Computed values

We ran r2SCAN+rVV10 on rhombohedral As1 Li1 Sn1 [R-3m] and found that its enthalpy of formation is -0.43 eV per atom.

We ran PBEsol on Hg2Ge2P3As [C2] and found that its enthalpy of formation is 0.01 eV per atom.

We ran r2SCAN+rVV10 on BaCu4As2 [R-3m] (remark: doubtful: it includes the strain energy of another functional's geometry) and found that its enthalpy of formation is -0.41 eV per atom.

We ran LDA on trigonal Cd3 Mg1 O6 Zn2 [P3m1] (remark: doubtful: it includes the strain energy of another functional's geometry) and found that its enthalpy of formation is -1.59 eV per atom.

We ran PBEsol+SOC on tetragonal F2 Ge1 Pb2 Te2 [P-4m2] and found that its enthalpy of formation is -0.93 eV per atom.

When tetragonal As1 Cu1 O1 Pd1 [P4/nmm] is calculated with OFR2, the enthalpy of formation is -0.33 eV per atom.

We ran LDA on tetragonal Cu2 Pb1 Se4 Zn1 [I-42m] (remark: doubtful: it includes the strain energy of another functional's geometry) and found that its enthalpy of formation is -0.28 eV per atom.

We ran PBEsol on Ca2Sn4Se5S [Cmmm] and found that its enthalpy of formation is -0.98 eV per atom.